First-principles data

## Sc₂MgGa (space group P4/mmm, No. 123)
r²SCAN results
B0: 65 GPa